With hybrid DFT (HSE06), we obtain for WMo3Se4S4 (P3m1) an electronic permittivity of 11.7, a refractive index of 3.43, a birefringence of 1.414, a reflectance below the gap of 0.300 and an electronic polarisability of 43.3 Å³ per formula unit.